Computed values

compound	system	functional	remark	result
fluorinated monoclinic HfO2(-111) with 18.3 F per nm², after 4.6 exchanges per nm² of O for 2 F	one impact of a neutral 25 eV Ar atom, along the surface normal, aiming point 0.1 Å from the uppermost Hf atom, trajectory missing F 1.2 Å above the top by 1.35 Å and F 1.0 Å above the top by 1.67 Å, 0 K slab, at the instant of maximum force on the projectile	r2SCAN	not checked against measurements; one trajectory, not a mean	potential energy (relative to the slab at rest and the projectile far away) 15.35 eV
α-cristobalite SiO2(101) surface with 4.9 single silanol groups per nm²	band of the symmetric N-C stretch of CH3 bonded to N (3 modes per cell) at the reacting site after the step Ge-O-H* + Hf(NMe2)4 → Ge-O-Hf(NMe2)3* + HNMe2 (earlier: GeCl4 binds at O-H and loses Cl as HCl, then H2O replaces the grafted group's Cl with OH, releasing HCl (three times)), simulation cell of 1.6 nm²	r2SCAN+rVV10	such values missed their lab check in r2SCAN+rVV10; the product may have lower forms	harmonic wavenumber (intensity-weighted mean) 962 cm-1; harmonic wavenumber with D in place of H 832 cm-1